## non-crystalline InGaZnO4 formed by cooling at 3 kelvin per picosecond, Zn atom (neighbours O at 1.93, 1.98, 2.09 and 2.17 Å; nearest metal In at 3.07 Å; 3.97 Å from the defect) at an O vacancy (charge +1; the missing O was bonded to 2 In, 1 Ga and 1 Zn; nearest metals Zn at 1.8 Å, In at 2.0 Å, Ga at 2.1 Å, In at 3.1 Å and Ga at 3.6 Å)
LAK on r²SCAN geometries results
remark: not checked against measurements; a learned potential made the glass; it may ionize in a larger cell; the isotropic part lacks core polarization; this form is never the stable one in HSE06
isotropic value of the ⁶⁷Zn hyperfine A tensor: 26.9 MHz
⁶⁷Zn hyperfine coupling A_xx (smallest-magnitude principal value): 26.2 MHz
principal value of A(⁶⁷Zn) with the second-largest magnitude: 26.4 MHz
largest-magnitude principal value of the ⁶⁷Zn hyperfine tensor: 28.1 MHz